Computed values

With DFT (PBEsol), we obtain for K2Zn6O7 in P42/mnm (biaxially strained by +0.75% in the (100) plane) a strain energy Es of -0.438 meV per atom and an average in-plane stress (σxx + σyy)/2 (tensile > 0) of 0.814 GPa.

With MACE-MPA-0 (machine-learned potential), we obtain for Pd3AgCu2Sn2 in Pm (biaxially strained by +1.6% in the (001) plane) a strain energy Es of 3.374 meV per atom and an average in-plane stress (σxx + σyy)/2 (tensile > 0) of 2.076 GPa.

Calculations on Bi3SbTe6 in Pm (+3% (001) biaxial strain, out-of-plane dimension fixed) with SevenNet-0+D3(BJ) (machine-learned potential) yield a strain energy Es of 13.94 meV per atom and an average in-plane stress (σxx + σyy)/2 (tensile > 0) of 2.007 GPa.

Calculations on NaLiO8Cl2 in Amm2 (biaxially strained by +1.2% in the (100) plane) with PET-OMat-S (machine-learned potential) yield a strain energy Es of 0.465 meV per atom and an average in-plane stress (σxx + σyy)/2 (tensile > 0) of 0.403 GPa.

With MACE-MPA-0 (machine-learned potential), we obtain for Ti5RuAlC3 in R3m (uniaxial strain ∥ [0001]: +3%, transverse dimensions constant) a strain energy Es of 10.29 meV per atom and a uniaxial tensile stress (negative in compression) of 8.521 GPa.

With DFT (PBEsol), we obtain for Cd7ZnS4Te4 in R3m (under uniaxial strain of +1% in the [0001] direction) a strain energy Es of 0.493 meV per atom and a uniaxial tensile stress (negative in compression) of 0.631 GPa.

With MACE-MPA-0+D3(BJ) (machine-learned potential), we obtain for ZrTiS2Se2 in P3m1 (-3% biaxial strain in the (0001) plane) a strain energy Es of 19.71 meV per atom and an average in-plane stress (σxx + σyy)/2 (tensile > 0) of -5.108 GPa.

With DFT (PBE), we obtain for MoCr2Si6 in C222 (-2.4% biaxial strain in the (001) plane, other dimensions held) a strain energy Es of 23.01 meV per atom and an average in-plane stress (σxx + σyy)/2 (tensile > 0) of -12.98 GPa.